DFT results

r2SCAN-L gives a Sn atom occupying a Si lattice site in orthorhombic ZnSiN<sub>2</sub> (1 in every 8 substituted) (remark: doubtful: it includes the strain energy of another functional's geometry) a substitution energy of 3.94 eV.
MACE-MPA-0 (machine-learned potential) predicts that a neutral Al vacancy (site 3 of 3) in InAlP2 (Pmm2) (24-atom cell, from the pure elements) has a ΔE<sub>f</sub> of 4.20 eV.
DFT-LDA predicts that the (110) face of tetragonal AlCu<sub>2</sub>Y<sub>3</sub> (#123) (9.7-Å-thick slab) has a density of states within about 0.2 eV of the Fermi energy of 0.946 states/eV per atom.
PET-MAD-S 1.6 (machine-learned potential) gives Ag2TlAsS4 (I222) an E<sub>f</sub> of -0.26 eV/atom.
r²SCAN predicts that a neutral vacant As site (site 1 of 2) in orthorhombic Ga<sub>4</sub>As<sub>3</sub>Sb (#25) (supercell of 32 atoms) has a calculated largest gap near E<sub>F</sub> of 0.324 eV and a calculated E<sub>gap</sub> (HOMO-LUMO) of 0.000 eV. In the lab, GaAs0.75Sb0.25 (alloy, F-43m) shows a band gap of 1.08 eV (film, 300 K, photoemission).
GGA-PBEsol gives CaZn2GaAl (Imm2) a lowest zone-center optical phonon frequency (negative if imaginary) of 101.6 1/cm.
PET-OMat-S (machine-learned potential) gives a La atom occupying a Ca lattice site in rhombohedral Al<sub>3</sub>RhCa<sub>2</sub> (#166) (1 in every 8 substituted) a substitution energy of -0.26 eV.
r²SCAN gives a (11-20) film of LaY4Al2 (about 8 Å thick (on the ordered crystal's own axes), with Cd for the outermost Al) a density of states within about 0.2 eV of the Fermi energy of 1.117 states/eV per atom.
HSE gives the (100) face of orthorhombic IrLa<sub>3</sub> (#62) (11.0-Å-thick slab) a calculated energy band gap of 0.00 eV.
rVV10 predicts that a Sb atom occupying a Se lattice site (3-fold site) in rhombohedral Bi<sub>2</sub>Se<sub>3</sub> (#166) (1 in every 21 substituted) has a substitution energy of 1.23 eV.
GAM predicts that the (010) face of B<sub>2</sub>O<sub>3</sub>-II (4.6-Å-thick slab) has an electron affinity (EA) of 1.09 eV.
SOGGA predicts that orthorhombic HgS (#36) has a bulk modulus B<sub>0</sub> of 62 GPa. Measurements on HgS (phase not stated) find a bulk modulus of 68.6 GPa.
OFR2 gives neutral Mg on the Ga site in hexagonal GaPt<sub>2</sub>Mg (#194) (supercell of 32 atoms) a density of states within about 0.4 eV of the Fermi energy of 0.389 states/eV per atom.
GGA-PBEsol predicts that Rh4Al (I4/m) has a bulk modulus B<sub>0</sub> of 254 GPa.
r2SCAN+SOC gives neutral Ta on the Ge site in tetragonal AlTa<sub>4</sub>Ge (#97) (relative to the pure elements, supercell of 24 atoms) (remark: doubtful: it includes the strain energy of another functional's geometry) a ΔE<sub>f</sub> of 3.67 eV.
r²SCAN predicts that neutral Sn on the Pd site (next to 10 Pd and 2 Sn) in rhombohedral SnPd<sub>5</sub> (#155) (supercell of 24 atoms) has a density of states within about 0.4 eV of the Fermi energy of 0.534 states/eV per atom.
DFT-LDA gives the (100) face of tetragonal FeHf<sub>4</sub> (#87) (3.8-Å-thick slab) (remark: doubtful: it includes the strain energy of another functional's geometry) a γ<sub>surf</sub> of 2.59 J/m2.
GGA-PBEsol gives the (100) face of orthorhombic TeO<sub>2</sub> (#43) (9.7-Å-thick slab) a γ<sub>surf</sub> of 0.68 J/m2.
LDA+SOC predicts that Cd substituting for Ga in UGa3 (Pm-3m) (1 in 24) has a density of states within about 0.4 eV of the Fermi energy of 1.475 states/eV per atom, a net spin magnetic moment per cell of 0.032 μ_B, a max. atomic spin moment m<sub>s</sub> of 1.528 μ_B and a largest orbital moment magnitude on any atom of 1.795 μ_B.
GGA-PBEsol predicts that the (010) face of orthorhombic CoPSe (#29) (11.1-Å-thick slab) has an electron affinity (EA) of 4.73 eV.
GGA-PBEsol predicts that monoclinic Al<sub>4</sub>NiSc (#11) (remark: doubtful: it relaxed to a cell whose proportions differ from the given one's by over 8%) has an average volume per atom of 15.9 A^3/atom.
GGA-PBEsol gives the (100) surface of Ru2CoNiAl4 (I4/mmm) (10.4 Å film) a γ<sub>surf</sub> of 2.32 J/m2.
DD-RSH-CAM gives a neutral Cd-on-Zn antisite (site 2 of 2) in MgCdZn6O8 (P3m1) (32-atom cell) a calculated largest gap near E<sub>F</sub> of 3.697 eV and a calculated E<sub>gap</sub> (HOMO-LUMO) of 3.697 eV.
r²SCAN predicts that monoclinic Hg<sub>2</sub>Cd<sub>3</sub>Te<sub>5</sub> (#8) has an a of 15.38 Å, a b lattice parameter of 4.646 Å and a lattice parameter c of 11.37 Å.